compound	space group	case	lab value	method	remark	result
Li2MnO2	P-3m1	(0001) surface, 10.5 Å film	-	PBE	-	net magnetization 1.00 Bohr magnetons per atom
tetragonal WSi2	I4/mmm	(001) surface, 7.8 Å film	WSi2 (I4/mmm): work function = 4.7 eV (approximate mid-value of reported values)	PBEsol	-	electron work function 4.54 eV
Al3Na7O8	#2	neutral Li at an interstitial site, 36-atom cell	-	r²SCAN+rVV10	-	calculated largest spacing between adjacent energy levels near the Fermi level 3.550 eV; calculated HOMO-LUMO gap 0.000 eV
LaZnSbS	P4/nmm	Sr substituting for La, 1 in 8	-	PBE	-	substitutional energy 1.23 eV
Ga3Ni2(0001) slab	#164	4.9 Å film	-	PBE	-	electronic density of states near the Fermi level (within about 0.2 eV) 0.568 states/eV per atom
Ti2NbCN2	Immm	(001) surface, 4.6 Å film	-	PBEsol	-	electron work function 3.13 eV
manganese(II) sulfide (MnS)	#166	Cd dopant on a Mn site, 1 in 14	-	PET-OMat-S (machine-learned potential)	-	substitutional energy 0.76 eV
α-quartz beryllium fluoride(0001) slab	-	7.0 Å film	-	PBE+D3	doubtful: it includes the strain energy of another functional's geometry	γ_surf 0.94 J m-2
Nb	Im-3m	Zr substituting for Nb, 1 in 32	-	LDA	-	unit-cell parameter a 3.256 Å; ⟨dNN⟩ (dopant site, 8-fold coordination) 2.871 Å; lattice volume change on a per-atom basis 0.652 %
Sr3ZrSn2O9	Cmmm	-	-	revPBE	doubtful: it includes the strain energy of another functional's geometry	E_f -2.37 eV/atom
rock-salt YN	Fm-3m	(001) surface, 7.3 Å film	bulk YN (Fm-3m): band gap = 1.5 eV	LDA	-	calculated E_gap 0.21 eV
Zn2SSe	P-4m2	-	-	PBEsol	-	calculated largest spacing between adjacent energy levels near the Fermi level 1.546 eV; calculated HOMO-LUMO gap 1.546 eV
Si9Sn5	#8	Ga dopant on a Si site (site 4 of 9), 1 in 27	-	PBE	-	unit-cell parameter a 7.214 Å; cell parameter along the b axis 4.164 Å; lattice parameter c 24.11 Å; ⟨dNN⟩ (dopant site, 4-fold coordination) 2.553 Å; lattice volume change on a per-atom basis 0.245 %
Br4Cs6O	#167	-	-	PBE	doubtful: it includes the strain energy of another functional's geometry	E_f -1.62 eV/atom
AlV	P-6m2	(11-20) surface, 4.1 Å film	-	PBEsol	-	electron work function 4.11 eV
silicon clathrate VIII	-	neutral Si vacancy (site 4 of 4), 46-atom cell, from the pure elements	-	SevenNet-0 (machine-learned potential)	-	formation enthalpy 1.76 eV
ordered Zr0.5Ti0.5N(010) slab	#59	8.8 Å film	-	PBEsol	-	electronic density of states near the Fermi level (within about 0.2 eV) 0.422 states/eV per atom
Ti3Ta2NbC6	C2/m	(100) surface, 4.7 Å film	-	PBEsol	-	electronic density of states near the Fermi level (within about 0.2 eV) 0.489 states/eV per atom
cadmium diarsenide (CdAs2)	#98	Ag dopant on a Cd site, 1 in 8	-	PBEsol	-	substitutional energy 0.93 eV
NbW	-	slab cut parallel to the (100) plane, about 10 Å thick	-	optB88-vdW	-	electronic density of states near the Fermi level (within about 0.2 eV) 1.199 states/eV per atom
hexagonal rhenium diboride	#194	Mo dopant on a Re site, 12.5% Mo	-	r2SCAN	-	electronic density of states near the Fermi level (within about 0.4 eV) 0.223 states/eV per atom
ZnAuGe2	Pmn21	(010) surface, 13.0 Å film	-	PBE	-	electron work function 4.27 eV
ordered Sc0.5Ga0.5N	#166	neutral vacant Ga site, 28-atom cell, from the pure elements	-	PET-OMat-S (machine-learned potential)	-	formation enthalpy 4.96 eV
BiSbSe2Te	#12	nanosheet, 2 layers	-	PBE+D3(BJ)	-	ionisation energy 5.27 eV